Computed values

Within r2SCAN, barium gold indium germanide (Ba$_{2}$AuIn$_{4}$Ge$_{3}$) (P-4m2) is found to have a Ba 5p orbital occupancy per atom of 6.0, a barium 5p band centre (filled states only, Fermi level at zero) of -14.23 eV, an Au 5d orbital occupancy per atom of 9.7, a gold 5d band centre (filled states only, Fermi level at zero) of -4.63 eV, an In 5s orbital occupancy per atom of 1.3 and an indium 5s band centre (filled states only, Fermi level at zero) of -5.64 eV.
Pt2RhAl (Fmmm) was studied in r2SCAN, where its Pt 5d orbital occupancy per atom equals 8.9, its platinum 5d band centre (filled states only, Fermi level at zero) equals -3.59 eV, its Rh 4d orbital occupancy per atom equals 8.3, its rhodium 4d band centre (filled states only, Fermi level at zero) equals -2.58 eV, its Al 3p orbital occupancy per atom equals 2.1 and its aluminum 3p band centre (filled states only, Fermi level at zero) equals -4.51 eV.
Mg$_{4}$NiCu intermetallic (P6$_{2}$22) was studied in r2SCAN, where its Ni 3d orbital occupancy per atom equals 9.2, its nickel 3d band centre (filled states only, Fermi level at zero) equals -1.49 eV, its Cu 3d orbital occupancy per atom equals 9.8 and its copper 3d band centre (filled states only, Fermi level at zero) equals -3.34 eV.
Ti2W3As4 (Cm) was studied in r2SCAN, where its As 4p orbital occupancy per atom equals 3.5 and its arsenic 4p band centre (filled states only, Fermi level at zero) equals -4.14 eV.
CoGa$_{2}$Al$_{6}$ intermetallic (Immm) was studied in r2SCAN, where its Co 3d orbital occupancy per atom equals 8.1, its cobalt 3d band centre (filled states only, Fermi level at zero) equals -1.97 eV, its Ga 4s orbital occupancy per atom equals 1.0, its gallium 4s band centre (filled states only, Fermi level at zero) equals -7.20 eV, its Ga 4p orbital occupancy per atom equals 2.6 and its gallium 4p band centre (filled states only, Fermi level at zero) equals -3.59 eV.
thallium copper palladium fluoride (Tl$_{2}$CuPdF$_{6}$) (I4/mmm) was studied in r2SCAN+U, where its Pd 4d orbital occupancy per atom equals 8.3, its Pd 4d-band center vs. VBM (occupied states) equals -1.86 eV, its F 2p orbital occupancy per atom equals 5.6 and its F 2p-band center vs. VBM (occupied states) equals -3.69 eV.
Within r2SCAN, tantalum vanadium germanide (TaVGe) (P4/nmm) is found to have a Ge 4p orbital occupancy per atom of 3.1 and a germanium 4p band centre (filled states only, Fermi level at zero) of -4.23 eV.
Ba$_{6}$IrPdAu$_{2}$ intermetallic (R3) was studied in r2SCAN, where its Ba 5p orbital occupancy per atom equals 6.0, its barium 5p band centre (filled states only, Fermi level at zero) equals -14.05 eV, its Ir 5d orbital occupancy per atom equals 8.9, its iridium 5d band centre (filled states only, Fermi level at zero) equals -1.72 eV, its Pd 4d orbital occupancy per atom equals 9.7 and its palladium 4d band centre (filled states only, Fermi level at zero) equals -2.53 eV.
BaSrNiGa (R3m) was studied in r2SCAN+rVV10, where its Ba 5p orbital occupancy per atom equals 6.0, its barium 5p band centre (filled states only, Fermi level at zero) equals -14.05 eV, its Ni 3d orbital occupancy per atom equals 9.0, its nickel 3d band centre (filled states only, Fermi level at zero) equals -1.59 eV, its Ga 4s orbital occupancy per atom equals 1.6 and its gallium 4s band centre (filled states only, Fermi level at zero) equals -6.22 eV.
Within r2SCAN, Y2Pd3ZnSn4 (P-4m2) is found to have an Y 4d orbital occupancy per atom of 2.0, an yttrium 4d band centre (filled states only, Fermi level at zero) of -2.14 eV, a Pd 4d orbital occupancy per atom of 9.4, a palladium 4d band centre (filled states only, Fermi level at zero) of -3.48 eV, a Zn 3d orbital occupancy per atom of 10 and a zinc 3d band centre (filled states only, Fermi level at zero) of -7.62 eV.
Within r2SCAN, Na$_{3}$NpO$_{4}$(O$_{2}$) (P2$_{1}$/c) is found to have a Np 6d orbital occupancy per atom of 1.8, a Np 6d-band center vs. VBM (occupied states) of -4.03 eV, a Np 5f orbital occupancy per atom of 3.6, a Np 5f-band center vs. VBM (occupied states) of -2.51 eV, an O 2p orbital occupancy per atom of 4.5 and an O 2p-band center vs. VBM (occupied states) of -2.99 eV.
scandium cobalt arsenide (ScCo$_{3}$As$_{2}$) (C2/m) was studied in r2SCAN, where its Sc 3d orbital occupancy per atom equals 2.0, its scandium 3d band centre (filled states only, Fermi level at zero) equals -2.53 eV, its Co 3d orbital occupancy per atom equals 8.0, its cobalt 3d band centre (filled states only, Fermi level at zero) equals -1.87 eV, its As 4s orbital occupancy per atom equals 1.6 and its arsenic 4s band centre (filled states only, Fermi level at zero) equals -12.57 eV.
yttrium platinum germanide (Y$_{3}$PtGe$_{3}$) (C2/m) was studied in r2SCAN, where its Y 4d orbital occupancy per atom equals 2.1, its yttrium 4d band centre (filled states only, Fermi level at zero) equals -2.31 eV, its Pt 5d orbital occupancy per atom equals 8.9, its platinum 5d band centre (filled states only, Fermi level at zero) equals -3.82 eV, its Ge 4s orbital occupancy per atom equals 1.4 and its germanium 4s band centre (filled states only, Fermi level at zero) equals -8.92 eV.
Within r2SCAN, Ti$_{4}$TaPd$_{3}$ intermetallic (Pmmm) is found to have a Ti 3d orbital occupancy per atom of 2.8, a titanium 3d band centre (filled states only, Fermi level at zero) of -1.72 eV, a Ta 5d orbital occupancy per atom of 4.2, a tantalum 5d band centre (filled states only, Fermi level at zero) of -1.61 eV, a Pd 4d orbital occupancy per atom of 9.2 and a palladium 4d band centre (filled states only, Fermi level at zero) of -3.96 eV.
SmMnSbO (P4/nmm) was studied in r2SCAN, where its Sb 5p orbital occupancy per atom equals 4.2, its Sb 5p-band center vs. VBM (occupied states) equals -2.58 eV, its O 2p orbital occupancy per atom equals 4.9 and its O 2p-band center vs. VBM (occupied states) equals -4.41 eV.
K$_{3}$LaTe$_{2}$O$_{9}$ (P6$_{3}$/mmc) was studied in r2SCAN, where its Te 5s orbital occupancy per atom equals 0.7, its Te 5s-band center vs. VBM (occupied states) equals -8.97 eV, its Te 5p orbital occupancy per atom equals 1.3, its Te 5p-band center vs. VBM (occupied states) equals -4.86 eV, its O 2p orbital occupancy per atom equals 5.0 and its O 2p-band center vs. VBM (occupied states) equals -1.97 eV.